Calculated properties

Calculations on a vacuum-separated ZrO2 (111) slab containing 5 cation planes and constructed from the non-centrosymmetric orthorhombic structure (space group Pca2_1) (c as polar axis, N and F replacing O on the (+) and (−) surfaces respectively, 1 each per 46 Å² cell) with one-shot HSE06 on r2SCAN+rVV10 orbitals and geometries (remark: not checked against measurements; the k-mesh can miss a band edge) yield an ionisation energy (polarization's positive face) of 7.32 eV, an ionisation energy (polarization's negative face) of 7.63 eV, an electron affinity (polarization's positive face) of 2.06 eV, an electron affinity (polarization's negative face) of 2.37 eV and a theoretical band gap (counting any surface states) of 5.3 eV.
With r2SCAN+rVV10, we obtain for a vacuum-separated HfO2 (111) slab containing 5 cation planes and constructed from the non-centrosymmetric orthorhombic structure (space group Pca2_1) (polar c axis, Cl⁻ adsorption on the positive face and H⁺ adsorption on the negative face, 1 of each per 45 Å² surface cell) (remark: not checked against measurements; sensitive to the arrangement of H; the k-mesh can miss a band edge) an ionisation energy (polarization's positive face) of 7.28 eV, an ionisation energy (polarization's negative face) of 5.87 eV, an electron affinity (polarization's positive face) of 3.06 eV, an electron affinity (polarization's negative face) of 1.65 eV and a theoretical band gap (counting any surface states) of 4.2 eV.
Calculations on the 6-cation-layer rutile (P42/mnm) TiO2(100) slab in vacuum (after in-plane lattice relaxation, areas referred to the as-cut slab, bare surfaces) with HSE06 on r2SCAN+rVV10 geometries (remark: this method missed its lab check; the k-mesh can miss a band edge) yield an ionisation energy (from the bulk band edge, mean of both faces) of 8.50 eV.
Calculations on a freestanding Hf0.5Zr0.5O2 membrane with (010) faces and 6 cation layers, derived from the centrosymmetric Pbcn polymorph (orientation given in the axes of a 4.9 × 5.7 × 5.2 Å cell, Hf planes alternating with Zr planes, both faces clean) with r2SCAN+rVV10 (remark: the same calculation in HSE06 missed its lab check; the k-mesh can miss a band edge) yield an ionisation energy (from the bulk band edge, face with the higher vacuum level) of 8.03 eV and an ionisation energy (from the bulk band edge, face with the lower vacuum level) of 7.70 eV.